Calculated properties

gaseous HfBr(NMe2)2, name: bromobis(dimethylamido)hafnium
functional: ωB97X-D3(BJ)
zero-point vibrational energy (ZPVE): 4.473 eV

gaseous Ru(allyl)Br(CO)3⁺, doublet, cation of: (allyl)bromotricarbonylruthenium
functional: ωB97X-D3(BJ)
zero-point vibrational energy (ZPVE): 2.697 eV

gaseous RuCp(CO), name: carbonyl(cyclopentadienyl)ruthenium
functional: ωB97X-D3(BJ)
zero-point vibrational energy (ZPVE): 2.522 eV

gaseous IrOI2⁻, triplet, anion of: diiodooxoiridium
functional: ωB97X-D3(BJ)
zero-point vibrational energy (ZPVE): 0.098 eV

gaseous P(SH)2, name: bis(sulfanyl)phosphorus
functional: ωB97X-D3(BJ)
zero-point vibrational energy (ZPVE): 0.547 eV
lowest vibrational frequency in the harmonic approximation: 165 cm⁻¹
highest harmonic vibrational frequency: 2749 cm⁻¹

gaseous GaMe2(tBu)⁺, doublet, cation of: (tert-butyl)dimethylgallium
functional: ωB97X-D3(BJ)
zero-point vibrational energy (ZPVE): 5.242 eV

gaseous IrFCl⁺, quintet, cation of: chlorofluoroiridium
functional: ωB97X-D3(BJ)
zero-point vibrational energy (ZPVE): 0.087 eV

gaseous MoF5(SMe), name: pentafluoro(methanethiolato)molybdenum
functional: ωB97X-D3(BJ)
zero-point vibrational energy (ZPVE): 1.419 eV

gaseous InCl3(OMe2), name: trichloro(dimethyl ether)indium
functional: ωB97X-D3(BJ)
zero-point vibrational energy (ZPVE): 2.342 eV

gaseous Mo(iPrCp)2H2, name: dihydridobis(isopropylcyclopentadienyl)molybdenum
functional: ωB97X-D3(BJ)
zero-point vibrational energy (ZPVE): 9.747 eV

gaseous GeMe3(OCH2CF3)⁻, doublet, anion of: trimethyl(2,2,2-trifluoroethoxy)germane
functional: ωB97X-D3(BJ)
remark: the ion is at best metastable
zero-point vibrational energy (ZPVE): 4.185 eV

gaseous PdOCl⁺, triplet, cation of: chlorooxopalladium
functional: ωB97X-D3(BJ)
zero-point vibrational energy (ZPVE): 0.064 eV